First-principles data

formula & symmetry & theory & remark & ΔH_f [eV per atom] & measured \\
\hline
V3Nb3Pt2 & Pmm2 & r2SCAN+D3(BJ)-ATM & - & -0.40 & - \\
WNb5C6 & P-6m2 & OFR2 & - & -0.28 & - \\
NaRhO2 & R3m & revTPSS & - & -1.09 & - \\
Ti2AgPtGa2 & P-6m2 & OFR2 & doubtful: it includes the strain energy of another functional's geometry & -0.51 & - \\
MoWSi2C4 & P3m1 & PBEsol & - & 0.19 & - \\
Cs2Rb2HFBr2 & P2/m & r2SCAN & - & -1.78 & - \\
LaPtTe & P-6m2 & SG4 & - & -1.17 & - \\
TaPt2Se4STe & Cm & HSE06+D3(BJ) & - & -0.51 & - \\
HfTaVSi6 & P2 & PET-OMAD-S (machine-learned potential) & - & -0.55 & - \\
InAlB2SbP3 & Pmm2 & r2SCAN+SOC & - & -0.03 & - \\
Mg2ZnS3 & P-3m1 & LDA & doubtful: it includes the strain energy of another functional's geometry & -1.26 & - \\
Eu2Ag6AlGa3 & P-6m2 & r2SCAN & - & -0.25 & - \\
Ba2SrZn & P4mm & PBEsol & - & -0.06 & - \\
MgZnSn2O6 & Imm2 & r2SCAN & - & -1.74 & - \\
YSeH & P63/mmc & RPA@r2SCAN & - & -1.63 & - \\
β-germanium nitride & P63/m & PET-MAD-S 1.6 (machine-learned potential) & - & -0.19 & Ge3N4 (phase not stated): formation enthalpy -65.3 kJ/mol (298 K) \\
Zr2V3Al & R-3m & BEEF-vdW & - & -0.12 & - \\
PtCo3Si4 & R3 & HSE06 & doubtful: it includes the strain energy of another functional's geometry & -0.35 & - \\
CoAl4As4Se & R3m & r2SCAN & - & -0.55 & - \\
Sc2ZrRu3Si3 & Amm2 & LAK & - & -0.97 & - \\
La2Co4B2SiGe & Amm2 & rev-vdW-DF2 & doubtful: it includes the strain energy of another functional's geometry & -0.54 & - \\
Sr2LaBiO6 & R-3 & PBEsol & - & -2.43 & - \\
MnFe2Al3 & P4/mmm & SOGGA & - & -0.32 & - \\
Hf2SnSSe5 & Cm & rVV10 & - & -0.96 & - \\
BaZrN2 & P4/nmm & PBEsol & - & -1.41 & - \\
BiRhI6 & C2 & LDA & doubtful: it includes the strain energy of another functional's geometry & -0.70 & - \\
MgInAlO4 & Imma & OFR2 & doubtful: it includes the strain energy of another functional's geometry & -2.45 & - \\
Pb2Zn3S2Se3 & R3m & SOGGA & - & -0.44 & - \\
ZrAuAl2 & P4/mmm & RPA@r2SCAN & - & -0.57 & - \\
CaInAlCl4F2 & C2 & optPBE-vdW & - & -2.42 & - \\
AgNi5 & Pmmm & r2SCAN & - & 0.16 & - \\
TaNi5 & C2/m & r2SCAN+rVV10 & - & -0.20 & - \\